Simulation summary

DD-PBE0 on HSE06 geometries run on monoclinic HfO2 (space group P2_1/c), nearest-neighbor Sc_Hf–Cu_i pair, charge -1, spin 1/2, about C1 symmetry, nucleus: O with 1 Cu at 1.94 Å, 2 Hf at 2.09 to 2.13 Å and 1 Sc at 2.14 Å, 1.94 Å from the atom with the most spin (remark: this charge is never the stable one) finished: ¹⁷O isotropic hyperfine coupling constant = -24.4 MHz, anisotropic ¹⁷O hyperfine coupling constant b (A∥ = a + 2b) = -11.3 MHz, ¹⁷O CQ = -2.20 MHz, Voronoi atomic spin population ρ = 0.068 electrons